Crystal	Symmetry	Case	Functional	Work function [eV]
Si2 Ta1 Ti1	-	(11-20) film, film thickness ~7 Å, {110}-oriented with respect to the parent cubic axes, Al in place of the outermost Si	r2SCAN+rVV10	3.77
(110) Cu2 Sc2 Sn1 surface	Cmmm	film thickness 11.9 Å	r2SCAN+SOC	3.37
(101) Au1 Ca4 Pt1 surface	P4/mmm	film thickness 16.2 Å	GGA-PBEsol	2.72
(010) Ag2 Cr2 Mn1 S6 surface	C2/m	film thickness 5.1 Å	PBEsol+SOC	5.12
Sc5Co2In4	Pbam	(100) surface, 7.5 Å film	GGA-PBEsol	3.69
Ca2 In1 Pd4 Sn1	-	(10-10) film, approx. thickness 8 Å, Mg instead of the outermost Ca	HSE	3.81
Rh5Pt3	P4/mmm	(110) surface, 7.7 Å film	GGA-PBEsol	5.43
Ti3 V1	-	(110) film, approx. thickness 11 Å, Ta instead of the outermost Ti	HSE	3.64